Calculated properties

Crystal & Symmetry & System & Functional & Remark & Result \\
\hline
O_i point defect near the SiO$_{2}$-on-Si$_{3}$N$_{4}$ interface & - & 3.0 Å from interface 1 in a-SiO$_{2}$, bonded to 2 Si for q = 0 and to 2 Si for q = -2 & DFT-r2SCAN & one site in one model; a metastable level in HSE06; the defect moves or rebonds away from this site; its depth differs with its charge; the same calculation in HSE06 missed its lab check & defect level (0/-1) above E$_{V}$ of a-Si$_{3}$N$_{4}$ 0.91 eV \\
OH/H-terminated Ge(100)-(2×1) (one of each per dimer, all OH on the same side of the dimer row) & - & I atom (in HISi; bonded to Si) of reacted SiH2I2 (split into H3IO2Si (with H2O2 from the slab, with no bond to the surface), H (on Ge) and I (on Ge)), coverage 0.78 × 10¹⁴ cm⁻² & HSE06 ΔSCF on r2SCAN+rVV10 geometries & its lab check passed, but had no case like this; other products may be lower & I 3d5/2 core-level binding energy (CLBE, from the surface's pre-adsorption vacuum level, aligned to one measured peak) 624.91 eV \\
cubic Y2O3 & Ia-3 & Hf on Y's site next to a vacancy of O, charge -1, on the Y site with 6 O at 2.25 to 2.33 Å, atom: O with 3 Y at 2.25 to 2.28 Å and 1 Hf at 2.39 Å, 2.4 Å from the defect & PBEsol ΔSCF on r2SCAN geometries & such values missed their lab check & ΔBE(O 1s) vs. defect-free bulk -0.31 eV \\
O$_{2}$ adsorbed on bare 4H-SiC(11$\bar{2}$0) & - & intact molecule, surface coverage 0.93 nm^-2 & rev-vdW-DF2//r2SCAN+rVV10 & the same calculation in r2SCAN+rVV10 missed its lab check & adsorption energy (negative if bound) -2.83 eV \\
baddeleyite (ZrO$_{2}$) & - & O–Si complex (O$_{i}$–Si$_{Zr}$), charge +1, spin 1/2, about C1 symmetry, nucleus: O with 4 Zr at 2.13 to 2.27 Å, 3.62 Å from the atom with the most spin & DFT-HSE06 & - & atomic p spin population ρ$_{p}$ (PAW sphere) 0.014 electrons \\
amorphous Ga-Zn mixed oxide with a molar Ga-to-Zn ratio of 1:1 & - & O atom (bonded to 1 Ga and 2 Zn; 3.43 Å from the defect) at interstitial H (charge +1; as a hydroxyl; nearest metals Zn at 2.3 Å, Ga at 2.6 Å, Ga at 2.6 Å, Zn at 2.6 Å and Zn at 2.7 Å) & LAK on r2SCAN geometries & such values missed their lab check; a learned potential made the glass & ¹⁷O QCC (C_Q) 5.37 MHz \\
amorphous In-Zn mixed oxide with a molar In-to-Zn ratio of 5:1 & - & In atom (bonded to 5 O at 2.06 to 2.21 Å) (the lower in coupling of 2 such), melt-quench model no. 6, without defects & DFT-r2SCAN & such values missed their lab check, which had only other elements; a learned potential made the glass & C_Q(¹¹⁵In) -208 MHz; quadrupole asymmetry parameter η 0.58 \\
MgO & - & vacancy–Sc complex (v$_{Mg}$–Sc$_{Mg}$), charge 0, spin 1/2, about Cs symmetry, nucleus: O with 5 Mg at 2.00 to 2.06 Å, 3.06 Å from the atom with the most spin & r2SCAN on HSE06 geometries & HSE06, which gave the structure, may spread the hole too far & ¹⁷O NQCC 0.98 MHz; spin density integrated over the atom's Voronoi cell 0.058 electrons \\